DFT (r2SCAN) gives the (010) surface plane of monoclinic Be2MgS3 (Cc) (film 5.5 angstroms in thickness) a computed smallest valence-to-conduction band gap at the same k-point of 3.400 eV.

HSE03+SOC predicts that monoclinic In2RbCsO2 (Cm) has a computed smallest valence-to-conduction band gap at the same k-point of 1.783 eV and a hole effective mass m_h* harmonically averaged over directions of 1.040 m_e.

rVV10 predicts that a 2D form of monoclinic Sb2SSeTe (C2/m) (number of layers: 2) has a computed smallest valence-to-conduction band gap at the same k-point of 0.290 eV.

DFT (r2SCAN) predicts that HgF2 (Fm-3m) has a computed smallest valence-to-conduction band gap at the same k-point of 1.496 eV.